crystal, symmetry, functional, volume per atom [Å³ per atom]
Pb2TeI2, R-3m, vdW-DF3-opt2, 38.9